When GaWHfC (P-3m1, No. 164) is calculated with DFT-PBEsol, the intrinsic resistivity at 300 K is 37.4 μΩ·cm.
We ran DFT-r2SCAN on HfTa2VC2 (Pm) (on the lattice of TiTa2VC2) and found that its intrinsic resistivity at 300 K is 15.8 μΩ·cm.
We ran DFT-r2SCAN on ordered Zr0.5Hf0.5N (Pmmn, No. 59) and found that its intrinsic resistivity at 300 K is 18.6 μΩ·cm.
When AlCu2Pt (P2/m, No. 10) is calculated with DFT-r2SCAN, the intrinsic resistivity at 300 K is 8.8 μΩ·cm.
We ran DFT-r2SCAN on LaGa6Si (P4/mmm) and found that its intrinsic resistivity at 300 K is 23.7 μΩ·cm.
When Sn3NiBa (I4mm, No. 107) is calculated with DFT-PBEsol, the intrinsic resistivity at 300 K is 19.6 μΩ·cm.
We ran DFT-r2SCAN on eta-Ti3N2 (R-3m, No. 166) and found that its intrinsic resistivity at 300 K is 42.1 μΩ·cm.
We ran DFT-r2SCAN on RuW2Ta2 (I4/mmm, No. 139) and found that its intrinsic resistivity at 300 K is 30.8 μΩ·cm.
When Ge5C (P3m1, No. 156) is calculated with DFT-r2SCAN (remark: doubtful), the intrinsic resistivity at 300 K is 65.8 μΩ·cm.
We ran DFT-r2SCAN on PtAu3 (Pmmm) and found that its intrinsic resistivity at 300 K is 3.3 μΩ·cm.
We ran DFT-r2SCAN on NiZnP (F-43m, No. 216) and found that its intrinsic resistivity at 300 K is 19.7 μΩ·cm.
We ran DFT-PBEsol on Pt3Ru3MoTa (P-6m2, No. 187) and found that its intrinsic resistivity at 300 K is 20.4 μΩ·cm.
When Ga2Y4N (I4/mmm, No. 139) is calculated with DFT-PBEsol (remark: doubtful), the intrinsic resistivity at 300 K is 119.9 μΩ·cm.
We ran DFT-PBEsol on PtSr2Ge (Amm2, No. 38) and found that its intrinsic resistivity at 300 K is 55.8 μΩ·cm.
When Zr2CSn (R-3m, No. 166) is calculated with DFT-r2SCAN, the intrinsic resistivity at 300 K is 25.9 μΩ·cm.
We ran DFT-r2SCAN on ordered ScTe0.5S0.5 (P63/mmc, No. 194) (lattice fixed to that of Y2TeS) (remark: doubtful) and found that its intrinsic resistivity at 300 K is 94.1 μΩ·cm.
When TiSe (Pnma, No. 62) is calculated with DFT-r2SCAN (remark: doubtful), the intrinsic resistivity at 300 K is 70.7 μΩ·cm.
When V2WTaP4 (Fmm2, No. 42) is calculated with DFT-r2SCAN, the intrinsic resistivity at 300 K is 27.0 μΩ·cm.
We ran DFT-r2SCAN on CaRu2GeP (I4mm) and found that its intrinsic resistivity at 300 K is 26.7 μΩ·cm.
We ran DFT-PBEsol on Ti3Nb3Ge2Si (P-62m, No. 189) (remark: doubtful) and found that its intrinsic resistivity at 300 K is 111.0 μΩ·cm.
We ran DFT-PBEsol on ScSe (P63/mmc) and found that its intrinsic resistivity at 300 K is 52.6 μΩ·cm.
When MoRu4Nb (P-6m2, No. 187) is calculated with DFT-r2SCAN, the intrinsic resistivity at 300 K is 15.1 μΩ·cm.
When Nb3MoAl2C2 (P3m1) is calculated with DFT-PBEsol, the intrinsic resistivity at 300 K is 18.8 μΩ·cm.
We ran DFT-PBEsol on Sn2TiSc3N2 (P3m1, No. 156) and found that its intrinsic resistivity at 300 K is 17.1 μΩ·cm.
We ran DFT-PBEsol on Ir3Ru (I4/mmm, No. 139) and found that its intrinsic resistivity at 300 K is 5.4 μΩ·cm.
When Ga2AuMgBa (Imm2, No. 44) is calculated with DFT-PBEsol, the intrinsic resistivity at 300 K is 29.2 μΩ·cm.
We ran DFT-r2SCAN on InIr5 (P-62m, No. 189) and found that its intrinsic resistivity at 300 K is 31.7 μΩ·cm.
We ran DFT-r2SCAN on In4ZnPd (P4/mmm, No. 123) and found that its intrinsic resistivity at 300 K is 8.3 μΩ·cm.
When Al5NbTi2 (Pmmm, No. 47) is calculated with DFT-r2SCAN, the intrinsic resistivity at 300 K is 13.8 μΩ·cm.
We ran DFT-r2SCAN on InAg4Au (P3m1, No. 156) and found that its intrinsic resistivity at 300 K is 6.3 μΩ·cm.
We ran DFT-r2SCAN on IrRuZrSi2 (I-4m2, No. 119) (lattice fixed to that of ZrRuCoSi2) and found that its intrinsic resistivity at 300 K is 16.2 μΩ·cm.
We ran DFT-r2SCAN on Rh5Mo (P-62m, No. 189) and found that its intrinsic resistivity at 300 K is 17.0 μΩ·cm.